First-principles data

Crystal; Space group; Case; Functional; Remark; Result
layered hexagonal (held flat) AlN with Ca on 8.33% of the cation sites and Zr on 8.33% of the cation sites; -; clamped to the wurtzite phase's (0001) plane at -2% biaxial strain, one quasi-random Al40Ca4Zr4N48 cell; r2SCAN+rVV10; -; "average volume per cation 20.24 Å^3; c/a ratio 1.506; average in-plane normal stress, (σ1 + σ2)/2, tension positive -38.2 GPa"
freestanding (111)-oriented ZrO2 thin film 6 cation layers thick, cut from the ferroelectric orthorhombic Pca2_1 phase; -; polar axis c, with 1 × (OH⁻ added on the positive face and H⁺ added on the negative face), doped with 1 Ti for Zr per 46 Å² cell, dopants in the outermost cation layer at the polarization's positive face; r2SCAN+rVV10; not checked against measurements; "mean Δ bond vector, doped vs undoped, cation layer 1 from the positive end of the polarization 0.16 Å; mean Δ bond vector, doped vs undoped, cation layer 2 from the positive end of the polarization 0.04 Å; mean Δ bond vector, doped vs undoped, cation layer 3 from the positive end of the polarization 0.01 Å; mean Δ bond vector, doped vs undoped, cation layer 4 from the positive end of the polarization 0.00 Å; mean Δ bond vector, doped vs undoped, cation layer 5 from the positive end of the polarization 0.00 Å; mean Δ bond vector, doped vs undoped, cation layer 6 from the positive end of the polarization 0.00 Å"
amorphous SiO2 with 4.1 OH per nm²; -; "band of the scissor of CH2 bonded to C and N (mixed with the antisymmetric deformation of CH3 bonded to C; antisymmetric deformation of CH3 bonded to N; the lower in wavenumber of 2 such; one mode per cell) at the reacting site before the step O-H* + (O)2Hf(NEtMe)2* → (O)3Hf(NEtMe)* + HNEtMe (earlier: Hf(NEtMe)4 binds at O-H and loses NEtMe as HNEtMe, then the grafted group loses NEtMe as HNEtMe to another O-H), 1.5 nm² cell"; DFT (PBEsol); "not checked against measurements; one small patch, and a learned potential made the glass; rough, from few k-points"; IR band intensity per simulation cell (sum over both field directions parallel to the surface) 0.8 km/mol
wurtzite BeO; P6_3mc; B-Li pair (BBe–LiBe), in its lowest form at each charge; hybrid DFT (HSE06); not checked against measurements; "relaxation volume ΔV_rel of the 0 charge state 1.8 Å^3; slope of the defect formation energy versus biaxial strain in the (001) plane (tensile positive) for charge state 0 -58 meV/%; strain derivative of the defect formation energy for uniaxial stress along [100] (tensile strain positive), charge state 0, minimum over defect orientations -36 meV/%; maximum ∂E_form/∂ε over orientations, uniaxial tension along [100] with lateral relaxation, charge state 0 -15 meV/%"
NO adsorbed on Hf/N-terminated HfN(100); -; -; rev-vdW-DF2; this method missed its lab check on binding energies; "ΔG of adsorption at 200 °C and a pressure of 10 Pa, harmonic adsorbate model -1.73 eV; ΔG of adsorption at 300 °C and a pressure of 10 Pa, harmonic adsorbate model -1.47 eV; ΔG of adsorption at 400 °C and a pressure of 10 Pa, harmonic adsorbate model -1.22 eV"
gas-phase protolysis Pt(CH3)CpF2 + HF → PtCpF3 + CH4; -; -; PBE0-D3(BJ)//ωB97X-D3(BJ); the same calculation in ωB97M-V missed its lab check on activation energies; activation enthalpy at 298 K relative to the separated reactants on the singlet surface 210.2 kJ mol⁻¹
step SiH4* + I* → SiH3* + HI* on Si-terminated Mo3Si(110) at a pre-existing I coverage of 5.9 per nm²; -; 1.35 nm² cell; RPBE//rev-vdW-DF2; an adsorbed state may be short-lived; Ea of the reverse step, with the products adsorbed apart as the reference 1.36 eV
zinc-blende GaSb; F-43m; Cu on Ga's site, in its lowest form at each charge; DD-r2SCAN; not checked against measurements; "E(-/2-) - E_VBM 0.21 eV; pressure dependence of the (-1/-2) level above EV, d(ET − EV)/dP 6 meV/GPa; pressure coefficient of the depth of the (-1/-2) charge transition level below the conduction band edge 139 meV/GPa"
polar orthorhombic (Pca21) Hf0.5Zr0.5O2 with Mg on 6.25% of the cation sites and compensating vacancies on 3.12% of the O sites; -; (111) film at -2% biaxial strain, one quasi-random Hf15Zr15Mg2O62 cell; DFT (PBEsol); not checked against measurements; "cell length a 5.182 Å; lattice constant b 5.016 Å; lattice parameter c 5.033 Å"
2H-AlN; -; Al-site Co (CoAl), net spin 5 μB at charge +1 and 4 μB at charge 0; DFT (r2SCAN); this method missed its lab check; "E(+/0) - E_VBM 0.55 eV; E_CBM - E(+/0) 4.35 eV"
W(110) with half a monolayer of O adsorbed at three-fold hollows in a (2×1) pattern; -; "surface W atom (bonded to O and 10 W, and to Cl of the adsorbate; 1.2 Å below the adsorbate-free surface's top heavy atom; one of 3 alike) beside reacted HfCl4 (split into Cl3Hf (on O and W) and Cl (on W)), coverage 0.88 per nm²"; r2SCAN+rVV10; other products may be lower; "bonded W–O distance 2.07 Å; minimum W–W bond length 2.63 Å; upper end of the W–W bond-length range 3.24 Å; surface–adsorbate W–Cl bond length 2.68 Å"
wurtzite GaN; P63mc; Cd on Ga's site next to Si on Ga's site, charge 0, C1 symmetry, local vibrational mode: the 9th highest of 10 found about its light atoms, in a phonon gap; DFT (r2SCAN); "its lab check passed, but had no case like this; the defect has a further local mode, which wasn't calculated"; "harmonic frequency ω 398 cm^-1; harmonic frequency with the defect's ²⁸Si replaced by ³⁰Si 392 cm^-1"
amorphous Ga2O3; -; "O atom (bonded to 2 Ga; 3.47 Å from the defect) at interstitial H (charge -1; as H on metal; nearest metals Ga at 1.5 Å, Ga at 2.2 Å, Ga at 2.7 Å, Ga at 2.8 Å and Ga at 2.9 Å)"; DFT (r2SCAN); "not checked against measurements; a learned potential made the glass; usually not the lowest form at this charge; without the cell's charged background, about 0.2 eV higher per unit of positive charge; with the core hole its sign may differ"; "ΔEB(O 1s, initial state) with respect to the pristine-film O average -0.93 eV; O 1s BE shift (initial state only, same atom, defective minus pristine) 0.16 eV"
IrCp(CO)2 adsorbed on Ir(111) precovered with 5.0 O per nm²; -; 1.61 nm² cell; RPBE//rev-vdW-DF2; "the same calculation in rev-vdW-DF2 missed its lab check on clean surfaces; an adsorbate's ring lies on the surface, and has nearly left its metal"; "energy of adsorption (negative = exothermic) -0.42 eV; change in adsorbate binding energy from the clean surface (positive = weakened, negative = strengthened) 0.94 eV"
diamond(001)-2×1 with H on all other surface sites; -; reaction NH3(g) → NH2* + H* (dissociative adsorption) at the two atoms of one dimer (bare C and bare C), 1.01 nm² cell; ωB97M-V//r2SCAN+rVV10 with a CCSD(T) cluster correction; not checked against measurements; "adsorption energy prior to reaction, negative for binding -0.22 eV; reaction energy relative to the separated reactants -2.83 eV"
BP (F-43m) with Be on 1.56% of the B sites (6.7×10²⁰ cm⁻³); -; periodic array of neutral dopants, at the undoped r2SCAN lattice, no spin-orbit coupling; LAK on r2SCAN geometries; not checked against measurements; "εv − εF 0.221 eV; E_CBM − EF 1.920 eV"